Computed values

Q: What does MACE-MPA-0 (machine-learned potential) give for cubic ZrRuFeSn [F-43m] (+0.8% uniaxial strain along [110])?
A: The volume per atom is 16 Å³ per atom.

Task: estimate the DFT-HSE06 result for tetragonal In3GaSb4 [P-4m2] (remark: without LO-TO splitting).
Answer: maximum zone-center phonon frequency (no LO-TO splitting) 208 cm^-1

Task: estimate the DFT-PBEsol result for orthorhombic Rb2MgI3Cl [Immm].
Answer: elastic Debye temperature θD 128.0 K

Task: estimate the r2SCAN+rVV10 result for tetragonal AgMg2AlO4 [I-42m].
Answer: hole effective mass (harmonic mean over directions) 1.930 m0

Q: What does MACE-MPA-0 (machine-learned potential) give for In3Al2P2As3 [Imm2]?
A: The min. optical phonon freq. at Γ (imag. as negative) is 50.39 cm^-1.

Q: What does DFT-r2SCAN give for monoclinic Ba4RhAsBrCl [P2/m] (+2% uniaxial strain along [010])?
A: The min. optical phonon freq. at Γ (imag. as negative) is 23.99 cm^-1.

Q: What does PET-OMAD-S (machine-learned potential) give for Zr6WPt [I4/mmm] (remark: without LO-TO splitting)?
A: The maximum zone-center phonon frequency (no LO-TO splitting) is 185 cm^-1.

Q: What does DFT-PBEsol give for tetragonal Li2TlI3 [P-4m2] (at 2 GPa) (remark: without LO-TO splitting)?
A: The maximum zone-center phonon frequency (no LO-TO splitting) is 402 cm^-1.

Q: What does DFT-PBEsol give for CsZn4P3 [P4/mmm] (+2.4% uniaxial strain along [001], other dimensions held) (remark: doubtful: the gap is so narrow that the bands may be crossed or inverted)?
A: The computed energy band gap is 0.1 eV.

Task: estimate the BEEF-vdW result for tetragonal VNi6Sn [P4/mmm].
Answer: enthalpy of formation -0.2 eV atom⁻¹

Task: estimate the DFT-r2SCAN result for monoclinic K2Li2ThO4 [C2/m] (remark: without LO-TO splitting).
Answer: maximum zone-center phonon frequency (no LO-TO splitting) 570 cm^-1

Q: What does r2SCAN+D3(BJ) give for rhombohedral H4GeNCl3 [R3] (at 2 GPa)?
A: The min. optical phonon freq. at Γ (imag. as negative) is 55.40 cm^-1.

Q: What does MN12-SX give for TaMoAuPt [Pmmm] (on the lattice of TaMoRhPt)?
A: The DOS within ~0.2 eV of EF is 0.579 states/eV per atom and the ⟨vF⟩ is 6.048 10⁵ m/s.

Task: estimate the DFT-PBEsol result for tetragonal Li2CuSbS4 [I-4].
Answer: polycrystalline longitudinal sound velocity 4.396 km s⁻¹, transverse wave speed cT in a polycrystalline solid 2.264 km s⁻¹ and elastic Debye temperature θD 275.8 K

Task: estimate the OFR2 result for monoclinic PdNb2S4Se2 [C2/m] (+1% uniaxial strain along [010], other dimensions held).
Answer: computed energy band gap 0.0 eV

Q: What does DFT-r2SCAN give for triclinic Cu2InGaTe2Se2 [P1] (remark: without LO-TO splitting)?
A: The maximum zone-center phonon frequency (no LO-TO splitting) is 223 cm^-1.

Q: What does PET-OMat-S (machine-learned potential) give for monoclinic Ca2Mg3Pd2 [C2/m] (+2% biaxial strain in the (001) plane, other dimensions held)?
A: The min. optical phonon freq. at Γ (imag. as negative) is 69.70 cm^-1.

Task: estimate the DFT-PBEsol result for tetragonal InSbO4 [I41/amd].
Answer: min. optical phonon freq. at Γ (imag. as negative) -33.38 cm^-1

Task: estimate the DFT-r2SCAN result for Na2LiAu3C6 [R32].
Answer: highest Γ-point phonon frequency of the simulation cell 2027 cm^-1 and enthalpy of mixing ΔH_mix from the P-6m2 end members LiAuC2 and NaAuC2 1.802 meV/atom

Q: What does DFT-r2SCAN give for tetragonal Sr4Mn4Sn3Ge [I4mm] (remark: not the ground state; doubtful)?
A: The VRH shear modulus G is 28.93 GPa, the VRH Young's modulus is 70.68 GPa, the highest Γ-point phonon frequency of the simulation cell is 184.0 cm^-1, the Hill-averaged Poisson ratio is 0.221, the polycrystalline longitudinal sound velocity is 4.026 km s⁻¹ and the transverse wave speed cT in a polycrystalline solid is 2.408 km s⁻¹.

Task: estimate the DFT-r2SCAN result for WAu3 [P63/mmc].
Answer: enthalpy of formation 0.6 eV atom⁻¹

Q: What does SevenNet-l3i5 (machine-learned potential) give for NbMoGe2Si2 [Amm2]?
A: The min. optical phonon freq. at Γ (imag. as negative) is 84.75 cm^-1.

Q: What does r2SCAN+D3(BJ) give for 1T-VS2 (+2.4% uniaxial strain along [11-20])?
A: The net magnetic moment μ is 0.3 μB/atom.

Task: estimate the DFT-PBEsol result for tetragonal MgC2 [P42/mnm] (+1.6% biaxial strain in the (110) plane).
Answer: computed Eg^dir 2.832 eV

Q: What does MS1 give for cubic Ti6MoSn [Pm-3]?
A: The DOS within ~0.2 eV of EF is 1.763 states/eV per atom.

Task: estimate the HSE12s result for ZrTa3Si4Te4 [I4mm].
Answer: DOS within ~0.4 eV of EF 0.310 states/eV per atom

Q: What does optPBE-vdW give for GaAl2BP4 [Pm]?
A: The volume per atom is 18 Å³ per atom.

Task: estimate the PET-OMAD-S (machine-learned potential) result for tetragonal AgCuHgSnTe4 [I-4].
Answer: volume per atom 31 Å³ per atom

Q: What does DFT-HSE06 give for MnIr3 [P4/mmm] (remark: not the ground state)?
A: The net magnetic moment μ is 0.0 μB/atom.

Task: estimate the QSGW result for KGeP [P3m1].
Answer: computed energy band gap 1.9 eV

Q: What does DFT-HSE06 give for Na4BaP2 [R-3m]?
A: The computed energy band gap is 1.6 eV.

Task: estimate the MN12-SX result for orthorhombic Al2B4N3P3 [C222] (+3% uniaxial strain along [100]).
Answer: computed Eg^dir 1.471 eV